SiC (No. 194) | AM05 (remark: doubtful: it includes the strain energy of another functional's geometry) | energy per atom referenced to the P63mc structure 674.3 meV atom⁻¹
Ge5Sn (No. 119), +1.5% strain along [001], no Poisson relaxation | PBE | electronic density of states near the Fermi level (within about 0.2 eV) 0.068 states/eV per atom | E_strain 1.634 meV atom⁻¹ | σ_uniaxial (tensile > 0) 1.312 GPa
1T-SnSe2 (No. 164), uniaxial [0001] strain of -0.75% | PBE+D3(BJ) | lowest optical-branch frequency at the BZ center (negative for an imaginary mode) 125.0 cm-1
SrCsCl3 (No. 63), +0.75% isotropic strain within the (100) plane | SevenNet-l3i5+D3(BJ) (machine-learned potential) | E_strain 0.510 meV atom⁻¹ | average in-plane stress (tensile positive) 0.314 GPa
TiNbCN (P4/mmm), on the lattice of HfNbCN | rSCAN | calculated band gap 0.00 eV
SrO (P4/nmm) | rev-vdW-DF2 | electron effective mass m* 0.38 mₑ [observed: SrO (Fm-3m): electron mass = 0.77 m_e (polaron, Hall mobility)]
VO (No. 221) | r2SCAN | density 5.656 g/cm³ | mean nearest-neighbor separation 1.946 Å | unit-cell parameter a 3.892 Å | mean bond length between the V site and its 4 nearest neighbours 1.946 Å [observed: VO (rock-salt, Fm-3m): density = 5.758 g/cm³ (287 K)]
Fe4NaSb12 (No. 204) | PBE | unit-cell parameter a 9.204 Å | density 7.273 g/cm³ | mean nearest-neighbor separation 2.611 Å | minimum first-shell coordination distance d_min of Sb 2.561 Å | d_max from Sb to its first coordination shell 2.561 Å [observed: a = 9.176 Å (skutterudite)]
W3ZrSi4 (No. 36) | PBEsol | formation enthalpy -0.23 eV atom⁻¹
tetragonal HfO2, uniaxial [100] strain of +3% | GW (G0W0 from LDA) | calculated minimum direct band gap 6.368 eV [observed: unstrained HfO2 (phase not stated): smallest direct gap = 5.9 eV]
ordered InP0.8As0.2 (No. 44), uniaxial [010] strain of -3% | SevenNet-l3i5 (machine-learned potential) | mean atomic volume 26.6 Å3/atom
Al2NiCo (No. 123), at a pressure of 16 GPa | MACE-MPA-0 (machine-learned potential) (remark: without LO-TO splitting) | top zone-centre optical mode 443 cm-1
WGaAl5O12 (No. 1), in the Al5InWO12 lattice | PBE | mean nearest-neighbor separation 1.898 Å | mean bond length between the Ga site and its 6 nearest neighbours 2.079 Å
Co5CuS8 (No. 216) | vdW-DF-C09 | calculated band gap 0.00 eV
AlGaYN3 (No. 107) | optB88-vdW | calculated band gap 0.76 eV
ordered Sn0.3Si0.7 (No. 160) | PBEsol | formation enthalpy 0.14 eV atom⁻¹
ordered Mg0.5Zn0.5O (No. 141), uniaxial [100] strain of -0.5% | PBEsol | total (electronic + ionic) dielectric constant 15.8
ordered Mg0.75Zn0.25S0.5Se0.5 (No. 156) | mBJ | hole effective mass (harmonic mean over directions) 0.837 mₑ
MoSeTe (Imm2), Imm2 order with 55% unlike pairs | rev-vdW-DF2 | density 7.225 g/cm³ | mean nearest-neighbor separation 2.604 Å | unit-cell parameter a 3.417 Å | b-axis length 27.58 Å | cell parameter along the c axis 5.903 Å
Nb2MgO6 (No. 113) | MACE-MPA-0 (machine-learned potential) | lowest optical-branch frequency at the BZ center (negative for an imaginary mode) -89.72 cm-1
PdPt2Si (No. 26), in the Pt2GeSi lattice | PBE | mean nearest-neighbor separation 2.408 Å | mean bond length between the Pd site and its 8 nearest neighbours 2.742 Å
ScBiSeTe2, 2D form, uniaxial strain ε_xx = +4.8%, x ∥ shortest lattice vector | AM05 | calculated band gap 0.78 eV
InBSb2 (No. 160) | PBE | electronic density of states near the Fermi level (within about 0.2 eV) 0.179 states/eV per atom | average Fermi velocity 4.340 10⁵ m/s
Hf2TaTiO8 (Pmm2) | SevenNet-l3i5 (machine-learned potential) | mean atomic volume 10.9 Å3/atom